Simulation summary

crystal	space group	case	method	result
KFeTe₂	C2/c	cadmium substituting for iron, doped at 1 in 8, biaxially strained by +3% in the (010) plane	DFT-HSE06	largest local spin magnetic moment μ_spin 3.561 μB
NdLaBr₄	C2/m	2D slab, layer number N = 1	PBE+D3(BJ)	E_f -1.99 eV atom⁻¹